DFT results

| Crystal | Space group | System | Method | Substitutional energy [eV] |
|---|---|---|---|---|
| MgRuAs | #129 | Co_Ru center, 1 of 8 replaced | PET-OMat-S (machine-learned potential) | 0.2 |
| CaY3 | P-6m2 | Hf substituting for Y (next to 12 Y), 1 in 27 | HSE06 | 0.4 |